Task: estimate the GGA-PBE result for beta-In2CdSe4 [I-4].
Answer: directional harmonic mean hole mass ⟨1/m_h*⟩⁻¹ 0.279 mₑ

Task: estimate the GGA-PBE result for AlB4N5 [R3m] (-1% biaxial strain in the (10-10) plane).
Answer: directional harmonic mean hole mass ⟨1/m_h*⟩⁻¹ 1.021 mₑ

Q: What does mBJ give for Zr2HfGeO8 [Pmm2]?
A: The directional harmonic mean hole mass ⟨1/m_h*⟩⁻¹ is 1.593 mₑ.

Task: estimate the GGA-PBEsol result for Ge2SnN4 [R3m] (remark: doubtful).
Answer: directional harmonic mean hole mass ⟨1/m_h*⟩⁻¹ 1.135 mₑ

Task: estimate the GGA-PBE result for Zn7HgSe4S4 [Pm].
Answer: directional harmonic mean hole mass ⟨1/m_h*⟩⁻¹ 0.302 mₑ

Task: estimate the r2SCAN+rVV10 result for Sn2HfSiO8 [Cmm2] (ε_[010] = -1.5%, uniaxial).
Answer: directional harmonic mean hole mass ⟨1/m_h*⟩⁻¹ 1.663 mₑ

Task: estimate the GGA-PBE result for AlGa2InAs4 [R3m] (under uniaxial strain of -3% in the [0001] direction, other dimensions fixed) (remark: doubtful: the gap is so narrow that the bands may be inverted).
Answer: directional harmonic mean hole mass ⟨1/m_h*⟩⁻¹ 0.125 mₑ

Q: What does GGA-PBE give for ordered Zn0.5Hg0.5S [P3m1]?
A: The directional harmonic mean hole mass ⟨1/m_h*⟩⁻¹ is 0.172 mₑ, the G_H is 21.62 GPa, the Young's modulus (Voigt–Reuss–Hill average) is 57.59 GPa, the second-order elastic constant C11 is 81.68 GPa and the second-order elastic constant C12 is 42.80 GPa.

Task: estimate the GGA-PBE result for Zn2SnGeO6 [R3] (remark: doubtful).
Answer: directional harmonic mean hole mass ⟨1/m_h*⟩⁻¹ 2.827 mₑ

Q: What does WC give for Zn2Cd2S3Se [P3m1]?
A: The directional harmonic mean hole mass ⟨1/m_h*⟩⁻¹ is 0.312 mₑ.

Q: What does GGA-PBEsol give for GaInSTe [Pmn21] (ε_[100] = +3%, uniaxial)?
A: The directional harmonic mean hole mass ⟨1/m_h*⟩⁻¹ is 0.414 mₑ, the strain energy E_s is 3.933 meV per atom and the σ (uniaxial, tension positive) is 1.698 GPa.

Q: What does SCAN give for ordered Hf0.75Ti0.25O2 [Pmm2]?
A: The directional harmonic mean hole mass ⟨1/m_h*⟩⁻¹ is 1.682 mₑ.

Task: estimate the GGA-PBEsol result for BiSbO4 [Cmmm] ((001) in-plane biaxial strain of +1.6%, no out-of-plane cell relaxation).
Answer: directional harmonic mean hole mass ⟨1/m_h*⟩⁻¹ 0.693 mₑ, strain energy E_s 6.834 meV per atom and average of the two in-plane principal stresses (tension taken as positive) 5.005 GPa

Q: What does PBE+D3(BJ) give for WSSe [P3m1] (+1.5% uniaxial strain along [11-20])?
A: The directional harmonic mean hole mass ⟨1/m_h*⟩⁻¹ is 0.719 mₑ.

Task: estimate the LDA result for AlB3N3P [Pmm2] (remark: doubtful).
Answer: directional harmonic mean hole mass ⟨1/m_h*⟩⁻¹ 0.466 mₑ

Task: estimate the r²SCAN result for Ti2HfSr3O9 [P4/mmm] (ε_biax = -1% in the (100) plane) (remark: doubtful).
Answer: directional harmonic mean hole mass ⟨1/m_h*⟩⁻¹ 1.243 mₑ